Simulation summary

Formula; Space group; Case; Functional; Remark; Result
added fluorine atom in amorphous TiSi; -; mean over cells, most stable site half filled in equilibrium with ideal F2 gas; PBEsol on rescaled r2SCAN geometries; "not checked against measurements; a site's energy may be too low, if the glass itself settled; a most stable site has a host atom moved to another place, and a lower one may have been missed; a learned potential made the glass"; "log₁₀(P_gas/1 bar) at T = 25 °C -91.2; log₁₀(P_gas/1 bar) at T = 100 °C -71.1; log₁₀(P_gas/1 bar) at T = 400 °C -35.6"
clean Rh(111); -; "C atom (in CHO2; bonded to 2 O, and to Rh of the surface) of reacted HCOOH (split into CHO2 (on Rh) and H (on Rh)), coverage 1.01 per nm²"; r2SCAN ΔSCF on r2SCAN+rVV10 geometries; other products may be lower; BE(C 1s) relative to the Fermi edge with single-line experimental calibration 286.85 eV
the reaction WO2F* → WO2* + F* on Si-terminated tetragonal WSi2(112); -; -; rev-vdW-DF2; "this method puts whole depositions too far uphill; the surface itself rearranges"; reaction energy relative to isolated adsorbed species, without coadsorbate interactions -0.51 eV
amorphous In-Ga-Zn oxide (In:Ga:Zn = 3:1:2); -; "In atom (bonded to 5 O and 1 H; to 6 O without the defect; 2.06 Å from the defect) at an O vacancy holding one H (charge +1; as H on metal; the missing O was bonded to 2 In, 1 Ga and 1 Zn; nearest metals Zn at 2.0 Å, In at 2.1 Å, Ga at 2.3 Å, In at 2.5 Å and Zn at 3.2 Å)"; DFT-r2SCAN; "not checked against measurements; a learned potential made the glass; without the cell's charged background, about 0.2 eV higher per unit of positive charge; with the core hole its sign may differ"; "initial-state indium 1s core-electron binding energy minus its mean value in the film without defects 0.32 eV; initial-state contribution to the In 1s binding energy shift, referenced to the same atom with no defect present 0.39 eV"
CaPtSi; P2_1/c; r2SCAN structure, axes b < a < c; DFT-PBEsol; -; average carrier speed at the Fermi level 5.19 ×10⁵ m/s
low quartz (SiO2); -; defect pair of substitutional C on the Si site and substitutional C on the Si site, charge +1, spin 1/2, about C1 symmetry, nucleus: C with 3 O at 1.27 to 1.28 Å, part of the defect, 3.99 Å from the atom with the most spin; DFT-HSE06; -; "A(¹³C) principal value (smallest in magnitude) -0.29 MHz; A(¹³C) principal value (second largest in magnitude) -0.30 MHz; ¹³C hyperfine principal value A_zz (largest in magnitude) 0.58 MHz; core-polarization contribution to the ¹³C isotropic hyperfine coupling constant 0.00 MHz"
C2H6 adsorption on clean P4_2/mnm TiO2(110); -; coverage 0.87 per nm², intact; r2SCAN+rVV10; depends on the slab's thickness; adsorption energy, defined as E(adsorbate/surface) − E(surface) − E(free adsorbate) -0.46 eV
gas-phase reaction SbMe2(OMe) → SbMe2 + OMe; -; -; ωB97M(2)//PBE0-D3(BJ); not checked against measurements; DH_298 (bond dissociation enthalpy) 295.5 kJ/mol
a free-standing (011) film of 8 cation layers cut from polar orthorhombic (Pca21) Hf0.5Zr0.5O2; -; polar axis c, Hf and Zr in alternate planes, with 1 × (F⁻ added on the positive face and H⁺ added on the negative face) per 37 Å² cell; r2SCAN on r2SCAN+rVV10 geometries; "not checked against measurements; sensitive to the arrangement of H"; vacuum-level shift on going from the negatively to the positively polarised face 2.49 eV
gas-phase reaction AsH2(SiMe3) → AsH2 + SiMe3; -; -; CCSD(T)//PBE0-D3(BJ); -; DH_298 (bond dissociation enthalpy) 289.0 kJ/mol
Si(100)-(2×1), with one H on each dimer atom; -; reaction Si-H* + GeCl4 → Si-Cl* + GeHCl3, 1.18 nm² cell; HSE06-D3(BJ)//r2SCAN+rVV10; r2SCAN+rVV10 missed its lab check on barriers; "ΔE‡ (from the adsorbed state) 1.38 eV; ΔE_TS (vs. separated reactants) 0.90 eV"
Ge grain-boundary diffusion in fcc Al along the Σ5 (210)[001] symmetric tilt boundary; -; -; DFT-PBEsol; the same calculation in r2SCAN missed its lab check; solute segregation energy from the preferred site in bulk aluminum (negative for binding) -0.30 eV
amorphous HfO2 with 6.7 OH per nm², carrying the product of O-H* + RuO4 → O-RuO3(OH)*; -; H2 adsorbed, 1.19 nm² cell; transition-state theory on optB88-vdW//r2SCAN+rVV10; "not checked against measurements; one patch of a glass that a learned potential made"; "Arrhenius desorption activation energy of the intact molecule at 250 °C 0.06 eV; log10 of the molecular desorption rate constant in s⁻¹ at 150 °C 11.9; log10 of the molecular desorption rate constant in s⁻¹ at 250 °C 12.1; log10 of the molecular desorption rate constant in s⁻¹ at 350 °C 12.2; log10 of the molecular desorption rate constant in s⁻¹ at 450 °C 12.2"
t-phase ZrO2 (P42/nmc) with 6.25% Nd (cation-site basis) and 1.56% compensating O vacancies (O-site basis); -; clamped to the polar phase's (111) plane at 0% biaxial strain, in its own lowest orientation, one quasi-random Zr30Nd2O63 cell; DFT (LDA); not checked against measurements; "pseudocubic lattice parameter, shortest axis 5.057 Å; intermediate pseudo-cubic cell parameter 5.088 Å; length of the longest pseudocubic cell edge 5.118 Å"
HCl* + * → Cl* + H* on Cu(111), with * a surface site; -; -; harmonic transition-state theory on optB88-vdW//rev-vdW-DF2; the same calculation in rev-vdW-DF2 missed its lab check on barriers; "log10 of the rate constant of the forward reaction in s⁻¹ at 200 °C 10.1; log10 of the rate constant of the forward reaction in s⁻¹ at 300 °C 10.4; log10 of the rate constant of the forward reaction in s⁻¹ at 400 °C 10.6; lg(k_rev/s⁻¹) at 300 °C, site-normalised, unit coverages 2.9; log10 of the reactive sticking coefficient at 300 °C -1.3"
amorphous InGaZnO4 (a-InGaZnO4); -; "O atom (bonded to 2 In, 1 Ga and 1 Zn; 2.91 Å from the defect) at an O vacancy (charge 0; the missing O was bonded to 3 In; nearest metals In at 1.7 Å, In at 1.8 Å, In at 2.1 Å, Zn at 3.1 Å and In at 3.2 Å)"; DFT-r2SCAN; "such values missed their lab check; a learned potential made the glass"; "oxygen-17 quadrupolar coupling C_Q 1.95 MHz; asymmetry parameter η of the electric field gradient tensor 0.72"